LaYTaNbO8 (space group C2) by DFT-PBEsol => mean distance from Nb to its 4 nearest neighbours 1.894 Å, mean distance from Ta to its 4 nearest neighbours 1.912 Å